Q: What does DFT (r2SCAN) give for Ti2Ni3Zn in P-3m1?
A: The ΔE$_f$ is -0.39 eV per atom.

Task: estimate the DFT (r2SCAN) result for hexagonal VSi$_2$.
Answer: ΔE$_f$ -0.46 eV per atom
Measurements on it find a formation enthalpy of -125.52 kJ/mol (298 K).

Q: What does DFT (r2SCAN) give for Sc5Te2 in Cmcm (no spin)?
A: The ΔE$_f$ is -0.74 eV per atom.

Q: What does DFT (r2SCAN) give for CoAsS in Pca2$_1$?
A: The ΔE$_f$ is -0.48 eV per atom.

Task: estimate the rev-vdW-DF2 result for Hf$_2$GaSb$_3$ in P$\bar{4}$m2.
Answer: ΔE$_f$ -0.46 eV per atom

Task: estimate the DFT (r2SCAN) result for Fe$_3$SnGe$_2$ in P6/mmm.
Answer: ΔE$_f$ 0.04 eV per atom

Q: What does DFT (r2SCAN) give for CeHf$_3$O$_8$ in P$\bar{1}$?
A: The ΔE$_f$ is -3.72 eV per atom.

Task: estimate the DFT (r2SCAN) result for ThP in Fm-3m.
Answer: ΔE$_f$ -1.74 eV per atom
As measured, ThP (Fm-3m) has a formation enthalpy of -83.2 kcal/mol (single crystal, 298 K).

Task: estimate the DFT (r2SCAN) result for TiFeNi$_{14}$ in P4/mmm.
Answer: ΔE$_f$ -0.11 eV per atom

Task: estimate the DFT (r2SCAN) result for Zr3TaSi2 in Fmm2.
Answer: ΔE$_f$ -0.76 eV per atom

Task: estimate the DFT (r2SCAN) result for La2Rh6B in Fm-3m.
Answer: ΔE$_f$ -0.62 eV per atom

Q: What does DFT (r2SCAN) give for Co$_{13}$Cu$_3$ in Amm2?
A: The ΔE$_f$ is 0.10 eV per atom.

Task: estimate the DFT (r2SCAN) result for Sm$_3$Co$_2$Ge$_3$ in Cmcm.
Answer: ΔE$_f$ -0.69 eV per atom

Task: estimate the DFT (r2SCAN) result for TiCu$_3$ in Fm$\bar{3}$m (non-spin-polarized).
Answer: ΔE$_f$ -0.07 eV per atom

Q: What does DFT (r2SCAN) give for Cu$_2$MgSiS$_4$ in Pmn2$_1$?
A: The ΔE$_f$ is -0.85 eV per atom.

Task: estimate the r2SCAN+rVV10 result for ScAs$_3$Te$_6$ in P2$_1$/m.
Answer: ΔE$_f$ -0.31 eV per atom